crystal	symmetry	system	functional	γ_surf [J/m2]
rock-salt ScN	No. 225	(110) surface plane, 16.0 Å film	PET-OMAD-S (machine-learned potential)	2.89